We ran DFT (r2SCAN) on Tl3Ta3O6(BO3)2 (P-62m) and found that its mass density is 8.48 g cm⁻³, its E_hull (compound itself excluded from the hull) is 5 meV/atom and its cohesive energy is 6.34 eV/atom.

We ran r2SCAN+U on Fe3RhF12 (R-3c) and found that its average volume per atom is 12.3 A^3/atom.

We ran DFT (r2SCAN) on CuNbO3 (R3c) and found that its mass density is 6.12 g cm⁻³, its E_hull (compound itself excluded from the hull) is 77 meV/atom and its cohesive energy is 5.87 eV/atom.

We ran optB86b-vdW on copper antimony diselenide (Cmc2_1) and found that its total magnetic moment per atom is 0.00 μB/atom.

When aluminum niobate (P6_422) is calculated with DFT (PBE), the mass density is 2.59 g cm⁻³, the E_hull (compound itself excluded from the hull) is 40 meV/atom and the cohesive energy is 6.61 eV/atom.

When CuMn2F6 (C2) is calculated with DFT (r2SCAN), the heat of formation is -2.51 eV/atom.

We ran r2SCAN+rVV10 on Cs3Co2I9 (P6_3/mmc) (nonmagnetic calculation) and found that its average volume per atom is 38.2 A^3/atom.

We ran DFT (r2SCAN) on RbCaFe4P4 (P4/mmm) and found that its mass density is 4.43 g cm⁻³, its E_hull (compound itself excluded from the hull) is 9 meV/atom, its cohesive energy is 4.11 eV/atom and its DOS(EF) is 0.42 per eV per atom.